Simulation summary

crystal; symmetry; method; remark; peak forward tunnelling current [log₁₀ of A/cm²]; tunnelling current at a reverse bias of 0.3 V [log₁₀ of A/cm²]
Mg4S6Si; No. 9; Kwant, on bands from HSE06 with spin-orbit coupling; or less; -6; -6